Computed values

HSE06@PBE predicts that a free-standing 2D crystal of ordered MoS0.5Se1.5 (+2.25% biaxial strain in its plane) (remark: doubtful) has an ionisation energy of 5.5 eV.

rVV10 predicts that a sheet of TiSnS4 (on the lattice of ZrSnS4) has an ionisation energy of 6.7 eV.

GGA-PBE predicts that a sheet of PbCl2 (+1.5% biaxial strain in its plane) has an ionisation energy of 7.5 eV.

rSCAN predicts that a sheet of PbI2 has an ionisation energy of 6.7 eV.